Calculated properties

| crystal | space group | functional | volume per atom [Å^3/atom] |
|---|---|---|---|
| Zn2P2S6 | C2/m | HSE06 | 22.6 |
| ScNb3O6 | P63/mcm | GGA-PBEsol | 11.7 |